Calculated properties

crystal, system, functional, remark, "lg θ_eq for molecular adsorption at 250 °C, with no reactions considered"
amorphous HfO2 with 6.7 OH/nm², "H2O adsorbed on a full inhibitor layer of 1-hexyne (bound by BuCCH + OH* → C6H9* + H2O; 5.0 per nm²), A = 1.19 nm², P = 10 Pa", transition-state theory on HSE06-D3(BJ)//r²SCAN+rVV10, r2SCAN+rVV10 missed its lab check on layers' densities and losses; one patch of a glass that a learned potential made; the reference surface relaxed to a lower form, -5.0